Computed values

- cubic Ag-Al compound Ag7Al (Fm-3m), Ge incorporated on the Al sublattice (GeAl), 1-in-4 replacement: HSE12 density of states N(E) averaged over approximately EF ± 0.4 eV 0.188 states/eV per atom